Computed values

germanium (Ge), Si–S complex (Si_{Ge}–S_{Ge}), at the measured lattice, charge +1, spin 1/2, about Cs symmetry, nucleus: Ge with 4 Ge at 2.44 to 2.45 Å, 3.92 Å from the atom with the most spin, mean of 2 alike | r²SCAN on HSE06 geometries (remark: the isotropic part lacks core polarization) | isotropic ⁷³Ge hyperfine coupling a: -18.0 MHz | axial ⁷³Ge hyperfine coupling b (A∥ = a + 2b): -1.47 MHz